Calculated properties

BaCl₅CsLi₂ [P4/mmm] by r2SCAN+rVV10 => Bader partial charge averaged over Cs sites 0.87 e, Bader partial charge averaged over Li sites 0.91 e, Bader partial charge averaged over Ba sites 1.60 e, Bader partial charge averaged over Cl sites -0.86 e